Compound, Symmetry, System, Functional, Result, lab value
PdCrO2, R-3m, -, MS2, heat of formation -1.63 eV atom⁻¹, -
CdSc2S4 thiospinel, -, -, HSE06+D3, a-axis lattice constant 10.636 Å, a = 10.733 Å (spinel)
tetragonal calcium tungsten oxide, I41/a, on the r2SCAN structure, r2SCAN with independent particles and G0W0's gap, electronic part of the relative permittivity (εel) 3.69, electronic permittivity = 3.4 (in the basal plane)
monoclinic Tl2BiP2S7, C2/c, on the r2SCAN+rVV10 structure, G0W0@r2SCAN, theoretical electronic band gap 3.15 eV, -